{"formula": "gaseous PtF5", "xc": "PBE0-D3(BJ)", "min. d(Pt-F) (central atom–ligand) [Å]": 1.841, "longest center-to-ligand Pt-F distance [Å]": 1.855, "IAO charge on the central Pt [e]": 2.20, "net Bader charge on the Pt center [e]": 2.30}
{"formula": "gaseous PtF5⁻", "case": "singlet, anion of: platinum pentafluoride", "xc": "ωB97X-D3(BJ)", "smallest platinum–fluorine internuclear separation (central atom to ligand) [Å]": 1.861, "max. central atom-ligand distance d(Pt-F) [Å]": 1.930, "smallest angle subtended at platinum by two bonded fluorine atoms [degrees]": 90, "widest angle at platinum between two Pt–F bonds [degrees]": 173}